Computed values

Formula; Space group; System; Functional; Remark; Mean outward shift of the defect site's first shell of neighbours [Å]; Largest shift of a host atom [Å]
MnSn2SbO8; Cmmm; neutral Sn vacancy, 24-atom cell; r2SCAN meta-GGA; -; 0.139; 0.281
KMnF2Cl2; C2/m; V_F^{×} center, 24-atom cell; r2SCAN meta-GGA; not the ground state; 0.338; 0.475
Sr4HfO6; R-3c; neutral Sr vacancy (8-fold site), 44-atom cell; r2SCAN meta-GGA; -; 0.191; 0.448
TiNbGe; P-62m; neutral Ge vacancy (9-fold site), 27-atom cell; r2SCAN meta-GGA; -; -0.049; 0.324
Ti6MoCu; I4/mmm; neutral Cu vacancy, 32-atom cell; r2SCAN meta-GGA; -; -0.086; 0.112
Ga3Al3PAs5; P1; neutral P-on-Al antisite (site 2 of 3), 24-atom cell; r2SCAN meta-GGA; -; 0.043; 0.086
ScIrNiIn; F-43m; Ni_Sc^{×} center, 32-atom cell; r2SCAN meta-GGA; -; -0.127; 0.147
CaMgAl; C2/m; Mg_Al^{×} center, 36-atom cell; r2SCAN meta-GGA; -; 0.047; 0.051
Ba2GeO4; P21/m; neutral Ge vacancy, 28-atom cell; HSE06 hybrid DFT; -; -0.324; 1.584
Ru5Rh; C2/m; neutral Rh vacancy, 36-atom cell; r2SCAN meta-GGA; -; -0.027; 0.056
Sc5InN6; Pmmm; V_Sc^{×} center (site 3 of 3), 24-atom cell; r2SCAN meta-GGA; -; 0.154; 0.162
Y2Ir3Zn; R-3m; neutral Ir-on-Y antisite, 24-atom cell; r2SCAN meta-GGA; -; -0.060; 0.352
MgRuAs; P4/nmm; V_Mg^{×} center, 24-atom cell; r2SCAN meta-GGA; -; 0.006; 0.132
Sr3Pd7Al2; C2/m; neutral Sr vacancy (16-fold site), 36-atom cell; r2SCAN meta-GGA; -; -0.069; 0.798
La3Te2S; P-3m1; V_S^{×} center, 24-atom cell; r2SCAN meta-GGA; -; 0.071; 0.073
Ni3Se4O10Cl2; C2/m; V_O^{×} center (site 1 of 3), 38-atom cell; r2SCAN meta-GGA; not the ground state; -0.270; 0.277
SnTe2; P-3m1; V_Te^{×} center, 27-atom cell; DFT (PBEsol); -; 0.067; 0.177
YMnCo4; F-43m, #216; neutral yttrium on the manganese site, 24-atom simulation cell; r2SCAN meta-GGA; -; 0.075; 0.078
HfNi7As2; I4/mmm; V_Ni^{×} center (4-fold site), 50-atom cell; r2SCAN meta-GGA; -; -0.143; 0.145
InAl8; I4/mmm; V_Al^{×} center (next to 11 Al and 1 In), 27-atom cell; r2SCAN meta-GGA; -; -0.036; 0.277
Ta2W2Se7Te; Pm; V_W^{×} center (next to 4 Se and 2 Te), 24-atom cell; r2SCAN+rVV10; -; 0.043; 0.344
La4PdAg3; Pmm2; neutral Ag-on-La antisite (next to 3 Ag and 4 Pd), 32-atom cell; r2SCAN meta-GGA; -; -0.018; 0.272
BaMgPdZn; R3m; V_Ba^{×} center, 32-atom cell; r2SCAN meta-GGA; -; -0.011; 0.449
BaMg2Sb2; I4/mmm; V_Ba^{×} center, 45-atom cell; r2SCAN meta-GGA; -; 0.020; 0.129
CdHg2ZnTe4; P1; neutral Cd-on-Hg antisite (site 1 of 2), 32-atom cell; r2SCAN meta-GGA; -; -0.007; 0.009
Cs2LuAgCl6; Fm-3m; neutral Cs-on-Ag antisite, 40-atom cell; r2SCAN meta-GGA; -; 0.178; 1.064
Ti5InBi2; C2/c; V_Bi^{×} center, 32-atom cell; r2SCAN meta-GGA; -; -0.391; 2.361
CaRhCoP2; I-4m2; P_Rh^{×} center, 25-atom cell; r2SCAN meta-GGA; -; 0.092; 0.360
Sc5Ir6Sn; C2/m; Ir_Sc^{×} center (site 2 of 3), 24-atom cell; r2SCAN meta-GGA; -; -0.033; 0.158
Cd8SSeTe6; Cm; V_Cd^{×} center (site 2 of 8), 32-atom cell; r2SCAN meta-GGA; -; -0.037; 0.353
FeAlF6; P-31c; Fe_Al^{×} center, 48-atom cell; HSE06 hybrid DFT; -; 0.118; 0.140
ScFe2Al4; I4/mmm; neutral Sc-on-Al antisite, 28-atom cell; r2SCAN meta-GGA; -; 0.079; 0.192